Simulation summary

formula & space group & case & functional & remark & result \\
\hline
cubic SrVO$_3$ & - & (100)-oriented surface & r2SCAN & on the SrO side of (100), next to O and Sr & barrier to splitting gaseous H2 in r2SCAN 0.205 eV; barrier to splitting adsorbed H2 in r2SCAN 0.31 eV; transition-state energy for splitting H2 in r2SCAN 0.21 eV; energy of H2's fragments side by side in r2SCAN 0.18 eV \\
Ba$_{12}$Sm$_4$Co$_5$Al$_3$O$_{30}$ & P1, No. 1 & - & r2SCAN & - & bulk modulus 93 GPa \\
SrCaYRuO$_6$ & Pc, No. 7 & (11$\bar{1}$)-oriented surface & r2SCAN & - & surface energy 1.21 J/m² \\
Ga2SiS & P-4m2 & - & DD-RSH-CAM with spin-orbit coupling & - & calculated band gap 1.07 eV \\